Within LDA, L12 Ni3Mn (space group Pm-3m) is found to have a lowest optical phonon frequency at Γ (imaginary shown as negative) of 227.5 cm⁻¹.

zirconium orthogermanate (space group I41/a) was studied in r²SCAN, where its lowest optical phonon frequency at Γ (imaginary shown as negative) equals 169.3 cm⁻¹.

KCaAs (space group P4/nmm) was studied in PBEsol, where its lowest optical phonon frequency at Γ (imaginary shown as negative) equals 49.26 cm⁻¹, its average high-frequency dielectric constant equals 5.915 and its polarization-averaged long-wavelength refractive index equals 2.432.

ordered Hg0.25Zn0.75S (space group P-43m) was studied in PBEsol, where its lowest optical phonon frequency at Γ (imaginary shown as negative) equals 48.87 cm⁻¹ and its optical birefringence (extraordinary minus ordinary) equals 0.000.

Within MACE-MPA-0 (machine-learned potential), Ni2Cu2InSn (space group I4mm) is found to have a lowest optical phonon frequency at Γ (imaginary shown as negative) of 79.13 cm⁻¹.

Hf2V3Co (space group R-3m) (+2% strain along [11-20], no Poisson relaxation) was studied in r²SCAN, where its lowest optical phonon frequency at Γ (imaginary shown as negative) equals 94.72 cm⁻¹.

In4Al3NP6 (space group R3m) was studied in SevenNet-0 (machine-learned potential), where its lowest optical phonon frequency at Γ (imaginary shown as negative) equals -146.7 cm⁻¹.

Within HSEsol, Li2AgAs (space group P63/mmc) is found to have a lowest optical phonon frequency at Γ (imaginary shown as negative) of 20.76 cm⁻¹.

AuIn2 (space group Fm-3m) was studied in r²SCAN, where its lowest optical phonon frequency at Γ (imaginary shown as negative) equals 114.4 cm⁻¹.

Within HSE06, LaPd2Cd (space group R-3m) is found to have a lowest optical phonon frequency at Γ (imaginary shown as negative) of 72.87 cm⁻¹.

Within MACE-MPA-0 (machine-learned potential), CsMg4PAs2 (space group P4/mmm) is found to have a lowest optical phonon frequency at Γ (imaginary shown as negative) of 29.16 cm⁻¹.

Within HSE06, Al4NPAs2 (space group P-42m) (+1% biaxial strain in the (001) plane) is found to have a lowest optical phonon frequency at Γ (imaginary shown as negative) of 117.5 cm⁻¹.

cubic inverse perovskite Ca3GeO (external pressure of 4 GPa) was studied in MACE-MPA-0 (machine-learned potential), where its lowest optical phonon frequency at Γ (imaginary shown as negative) equals 107.6 cm⁻¹.

MgNi2Al (space group P4/mmm) (+1.5% uniaxial strain parallel to [110]) was studied in HSE12s, where its lowest optical phonon frequency at Γ (imaginary shown as negative) equals 156.5 cm⁻¹.

In2SeI4 (space group I4/mmm) was studied in PBEsol, where its lowest optical phonon frequency at Γ (imaginary shown as negative) equals 26.13 cm⁻¹.

Within PBEsol, Al2Se5 (space group I4/m) (biaxial ε_∥ = -0.5%, (001) plane) is found to have a lowest optical phonon frequency at Γ (imaginary shown as negative) of 99.16 cm⁻¹, an average high-frequency dielectric constant of 10.42, a polarization-averaged long-wavelength refractive index of 3.228 and an optical birefringence (extraordinary minus ordinary) of -0.826.

Within PET-MAD-S 1.6 (machine-learned potential), YRh3B2 (space group P6/mmm) is found to have a lowest optical phonon frequency at Γ (imaginary shown as negative) of 86.60 cm⁻¹.

SrLi2SiTe4 (space group I-42m) (biaxial ε_∥ = +2.4%, (001) plane) was studied in MACE-MPA-0 (machine-learned potential), where its lowest optical phonon frequency at Γ (imaginary shown as negative) equals 38.23 cm⁻¹.

ordered Mg0.25Cd0.75Te (space group P3m1) was studied in r2SCAN+D3(BJ)-ATM, where its lowest optical phonon frequency at Γ (imaginary shown as negative) equals 23.78 cm⁻¹, its average high-frequency dielectric constant equals 6.611 and its polarization-averaged long-wavelength refractive index equals 2.571.

Within PBEsol, CoPt2Ni (space group P4/mmm) is found to have a lowest optical phonon frequency at Γ (imaginary shown as negative) of 107.7 cm⁻¹.

RbKAuAs (space group Amm2) was studied in MACE-MPA-0 (machine-learned potential), where its lowest optical phonon frequency at Γ (imaginary shown as negative) equals 35.24 cm⁻¹.

InGeTe2 (space group R-3m) (-1.5% biaxial strain in the (0001) plane) was studied in rev-vdW-DF2, where its lowest optical phonon frequency at Γ (imaginary shown as negative) equals 58.05 cm⁻¹.

Within PET-OMAD-S (machine-learned potential), Pb3ZnSTe3 (space group R3m) is found to have a lowest optical phonon frequency at Γ (imaginary shown as negative) of 32.46 cm⁻¹.

Within r²SCAN, Si3C2 (space group Cm) is found to have a lowest optical phonon frequency at Γ (imaginary shown as negative) of 166.6 cm⁻¹.